At the r²SCAN level, Hf2NbCr2C5 (R3m) (spins ferromagnetic) shows a calculated band gap of 0.00 eV.